Task: estimate the r2SCAN+rVV10//rev-vdW-DF2 result for the decomposition of adsorbed Mo(CH2CHCH2)4 to adsorbed Mo(CH2CHCH2)3 and CH2CHCH2 over the molybdenum (110) surface with 2.9 preadsorbed CH2CHCH2 per square nanometer (1.75 nm² cell) (remark: the same calculation in rev-vdW-DF2 missed its lab check on clean surfaces' barriers; the layer rearranges into a higher form than its reference, and a lower one may exist; the search may have missed a lower arrangement of the layer; no saddle, and the path may rise further).
Answer: forward barrier on the proposed reaction coordinate, measured from the adsorbed reactant 0.27 eV

Task: estimate the RPBE//rev-vdW-DF2 result for the reaction TiBr4* → TiBr3* + Br* on Al-terminated γ-TiAl(110) precovered with 3.7 CH3CH(CH2)CH3 per nm² (1.37 nm² cell) (remark: the surface itself rearranges; may include the slab's own magnetism; the program warned about an electronic state; an adsorbed state may be short-lived; the layer rearranges into a higher form than its reference, and a lower one may exist; may include a further rebuilding of the surface; getting through the layer probably has a higher barrier; no saddle, as the path falls straight to the products; the reactant is unbound in this method, so this means little).
Answer: forward barrier on the proposed reaction coordinate, measured from the adsorbed reactant 2.00 eV

Q: What does r2SCAN+rVV10//rev-vdW-DF2 give for the reaction Al(iPr-amd)(C2H5)* → Al(iPr-amd)* + C2H5* on Al-terminated NiAl(100) (iPr-amd: N,N'-diisopropylacetamidinate) (remark: the same calculation in rev-vdW-DF2 missed its lab check; the barrier may be far too high, as the top wasn't joined to the reactant; no saddle, as the path falls straight to the products)?
A: The forward barrier on the proposed reaction coordinate, measured from the adsorbed reactant is 1.26 eV.

Q: What does RPBE//rev-vdW-DF2 give for the dissociation of Al(C2H5)3* into Al(C2H5)2* and C2H5* on the Al/Co-terminated CoAl(110) surface precovered with 17.6 Co atoms per nm² (0.91 nm² cell) (remark: may include the slab's own magnetism; an adsorbed state may be short-lived; it may split as it lands; the barrier may be far too high, as the path may not begin at the reactant's lowest pose; the barrier may be far too high, as the top wasn't joined to the reactant; the barrier may be too low, as DFT didn't follow the whole path; no saddle, as the path falls straight to the products)?
A: The forward barrier on the proposed reaction coordinate, measured from the adsorbed reactant is 1.46 eV.

Q: What does rev-vdW-DF2 give for the dissociation of MoO2Cl2* into MoO2Cl* and Cl* on the Si-terminated Mo3Si(110) surface precovered with 8.9 Si atoms/nm² (1.35 nm² cell) (remark: this method missed its lab check on clean surfaces' barriers; an adsorbed state may be short-lived; no saddle, as the path falls straight to the products)?
A: The forward barrier on the proposed reaction coordinate, measured from the adsorbed reactant is 0.14 eV.

Task: estimate the rev-vdW-DF2 result for Si2H6* → 2 SiH3* over Cl-covered, Si-terminated NiSi2(111) at an Cl density of 9.5 nm⁻² (1.15 nm² cell) (remark: this method missed its lab check on clean surfaces' barriers; the surface itself rearranges; the layer rearranges into a higher form than its reference, and a lower one may exist; no saddle, and the path may rise further).
Answer: forward barrier on the proposed reaction coordinate, measured from the adsorbed reactant 3.53 eV, energy of the highest point on the proposed reaction path with respect to the isolated adsorbed products 2.55 eV and barrier along the proposed path, relative to the gas-phase reactant 3.26 eV

Task: estimate the r2SCAN+rVV10//rev-vdW-DF2 result for the reaction Ni(CH3CH(CH3)NC(CH3)NC(CH3)CH3)* → Ni* + CH3CH(CH3)NC(CH3)NC(CH3)CH3* on Al-terminated Ni2Al3(10-11) (remark: the same calculation in rev-vdW-DF2 missed its lab check; the barrier may be far too high, as the top wasn't joined to the reactant; no saddle, as the path falls straight to the products).
Answer: forward barrier on the proposed reaction coordinate, measured from the adsorbed reactant 0.33 eV

Task: estimate the optB88-vdW//rev-vdW-DF2 result for the reaction Sc(Me-amd)Cp2* → Sc(Me-amd)(Cp)* + (Cp)* on Al/Sc-terminated Al3Sc(111) precovered with 6.9 H per nm² (2.03 nm² cell, Me-amd: N,N'-dimethylacetamidinate) (remark: the same calculation in rev-vdW-DF2 missed its lab check on clean surfaces' barriers; the search may have missed a lower arrangement of the layer; the barrier may be far too high, as the top wasn't joined to the reactant; no saddle, as the path falls straight to the products).
Answer: forward barrier on the proposed reaction coordinate, measured from the adsorbed reactant 0.68 eV

Q: What does r2SCAN+rVV10//rev-vdW-DF2 give for the reaction CoCp(CO)2* → CoCp(CO)* + CO* on Co/Si-terminated CoSi(100) precovered with 20.5 Co per nm² (1.56 nm² cell) (remark: the same calculation in rev-vdW-DF2 missed its lab check on clean surfaces' barriers; the energy of spin polarization is rev-vdW-DF2's; a pose with a barely broken bond is lower; an adsorbate's ring lies on the surface, and has nearly left its metal; an adsorbed state may be short-lived; it may split as it lands; no saddle was found on the path; the slab's lower magnetic state isn't used; the top lies below the separated reactants or products)?
A: The forward barrier on the proposed reaction coordinate, measured from the adsorbed reactant is -0.07 eV.

Task: estimate the rev-vdW-DF2 result for the reaction Ir(C2H4)2(Cp)* → Ir(cyclo[CCHCHCHCH])(C2H4)2* + H* on Ir(211) precovered with 7.7 CO per nm² (1.82 nm² cell) (remark: this method missed its lab check on clean surfaces' barriers; the barrier may be far too high, as the top wasn't joined to the reactant; no saddle, as the path falls straight to the products).
Answer: forward barrier on the proposed reaction coordinate, measured from the adsorbed reactant 1.18 eV

Q: What does RPBE//rev-vdW-DF2 give for the dissociation of adsorbed RuO3 into adsorbed RuO2 and O on the Al/Ru-terminated RuAl(110) surface (remark: the barrier may be far too high, as the top wasn't joined to the reactant; no saddle, as the path falls straight to the products)?
A: The forward barrier on the proposed reaction coordinate, measured from the adsorbed reactant is 0.61 eV and the barrier along the proposed path, relative to the gas-phase reactant is -3.29 eV.

Q: What does rev-vdW-DF2 give for the reaction Pt(CH3)2(CO)2* → Pt(CH3)2(CO)* + CO* on Si-terminated PtSi(011) (axes b < a < c) precovered with 5.7 I per nm² (1.58 nm² cell) (remark: this method missed its lab check on clean surfaces' barriers; the surface itself rearranges; the barrier may be too high, as the path starts above the reactants' lowest state; no saddle was found on the path)?
A: The forward barrier on the proposed reaction coordinate, measured from the adsorbed reactant is 0.93 eV.